- amorphous SiO2 with 4.1 OH per nm², band of the symmetric Mo-Cl stretch of Cl bonded to Mo (one mode per cell) at the reacting site after the step O-H* + O-MoOCl3* → (O)2MoOCl2* + HCl (earlier: MoOCl4 binds at O-H and loses Cl as HCl), 1.5 nm² cell: rev-vdW-DF2 (remark: such values missed their lab check in r2SCAN+rVV10; one small patch, and a learned potential made the glass; the product may have lower forms; less sure, as it couples to atoms that were held) harmonic wavenumber 384 cm-1